NiWO4 in P2/c, monoclinic by HSE06 => static relative permittivity 14.8; vs measured: static permittivity 13.3 (wolframite, ceramic, microwave frequency)